First-principles data

Crystal  Space group  Theory  Result
MgZnO2  P3m1  HSE06 (on a learned potential's structures, which DFT didn't relax again where its forces were small, with any size correction from that potential's own relaxations, and in HSE06's lattice)  migration barrier for interstitial H along the easiest path, by HSE06 0.69 eV
Li2O  P4/nmm  HSE06 hybrid DFT  calculated least direct gap 6.95 eV